Computed values

r2SCAN run on Sr2CuIn3 [Cm] finished: crystal density = 5.89 g/cm3, signed distance to the hull of all other phases (positive above) = 50 meV atom⁻¹, atomisation energy per atom = 2.90 eV per atom, total density of states (TDOS) at EF = 0.60 per eV per atom
r2SCAN+rVV10 run on As16S17 [P1] finished: crystal density = 3.38 g/cm3, signed distance to the hull of all other phases (positive above) = 27 meV atom⁻¹, atomisation energy per atom = 3.21 eV per atom
r2SCAN run on Zn9Pd2Ca3 [Immm] finished: crystal density = 6.09 g/cm3, signed distance to the hull of all other phases (positive above) = 19 meV atom⁻¹, atomisation energy per atom = 2.38 eV per atom, total density of states (TDOS) at EF = 0.40 per eV per atom
r2SCAN run on Bi2Ca4O9 [P-3c1] finished: crystal density = 5.53 g/cm3, signed distance to the hull of all other phases (positive above) = 7 meV atom⁻¹, atomisation energy per atom = 4.82 eV per atom